Calculated properties

Li2PtF6 in P42/mnm (+2% biaxial strain in the (001) plane) was studied in HSE06@PBE, where its calculated lowest direct band-gap energy E_dir equals 4.703 eV.

Within PBE+U, Ca4Cr6WO16 in C2 is found to have an E_f of -2.38 eV atom⁻¹.